crystal & symmetry & system & lab value & functional & remark & result \\
\hline
ordered Mg$_{0.6}$Zn$_{0.4}$Se & R$\bar{3}$m, rhombohedral & - & - & HSE06 & - & formation energy -1.0 eV/atom \\
Nb$_{3}$CN$_{2}$ & Ima2, orthorhombic & - & - & LDA & doubtful: it includes the strain energy of another functional's geometry & formation energy -1.3 eV/atom \\
FrAg$_{3}$S$_{2}$ & P$\bar{3}$m1, trigonal & - & - & r2SCAN & without LO-TO splitting & highest zone-center phonon frequency 353 cm-1 \\
Hf$_{2}$PdN & P6$_{3}$/mmc, hexagonal & - & - & PBEsol & - & lowest optical phonon at the zone centre (negative if imaginary) 39.48 cm⁻¹; resistivity from phonons at 300 K (in the basal plane) 35.59 μΩ cm; resistivity from phonons at 300 K (along c) 49.51 μΩ cm; electron-phonon coupling constant λ 0.523; electrons' mean free path at 300 K 3.435 nm \\
Sc$_{2}$HfRu$_{2}$ & P$\bar{3}$m1, trigonal & - & - & PBEsol+SOC & - & density of states within about 0.2 eV of the Fermi level 0.654 states/eV per atom \\
PbZn$_{3}$Se$_{3}$Te & P3m1, trigonal & at the lattice parameters of CdZn$_{3}$Se$_{3}$Te & - & r2SCAN & - & mean distance to the nearest neighbour 2.523 Å; mean distance from the Pb site to its 4 nearest neighbours 2.969 Å \\
AlYO$_{3}$ & P2$_{1}$/m, monoclinic & - & - & B3LYP & without LO-TO splitting & highest zone-center phonon frequency 818 cm-1 \\
BaSrCrTaO6 & F-43m & at 4 GPa & - & r2SCAN & not the ground state & lowest optical phonon at the zone centre (negative if imaginary) 85.63 cm⁻¹ \\
SrGdO4 & Cm & on the lattice of SrLaO4 & - & TM & - & spin polarisation near the Fermi level 93.31 %; largest spin moment on one atom 6.736 μB \\
BiSb3O8 & C2 & +1% biaxial strain in the (001) plane & - & PBEsol & - & static dielectric constant 23 \\
W2N & P63/mmc & +3% biaxial strain in the (10-10) plane & unstrained W2N (cubic, Fm-3m): density 17.7 g/cm³ & r2SCAN & - & lattice constant c 10.63 Å; density 16.93 g/cm³; mean distance to the nearest neighbour 2.186 Å; shortest distance from N to its first shell of neighbours 2.186 Å; longest distance from N to its first shell of neighbours 2.215 Å; strain normal to the (10-10) plane -2.928 % \\
Be$_{3}$MgSeTe$_{3}$ & R3m, rhombohedral & ε_[0001] = -2.4%, uniaxial & - & HSE06 & - & lattice constant a 4.035 Å; lattice constant c 39.40 Å; density 4.601 g/cm³; mean distance to the nearest neighbour 2.382 Å; shortest distance from Mg to its first shell of neighbours 2.652 Å; longest distance from Mg to its first shell of neighbours 2.737 Å \\
RbVCl$_{6}$ & F$\bar{4}$3m, cubic & - & - & HSE12 & - & calculated band gap 2.5 eV \\
Ta3C2 & P-3m1 & - & - & LDA & - & volume 12 Å³/atom \\
TiMo$_{7}$ & P4/mmm, tetragonal & (001)-plane biaxial strain: -3% & - & PBEsol & without LO-TO splitting & highest zone-center phonon frequency 325 cm-1 \\
GeSc2STe3 & R3m & +1% biaxial strain in the (0001) plane, other dimensions held & - & r2SCAN+rVV10 & - & density of states within about 0.2 eV of the Fermi level 0.251 states/eV per atom; energy relative to the unstrained cell 1.841 meV/atom; mean in-plane stress, positive in tension 1.112 GPa \\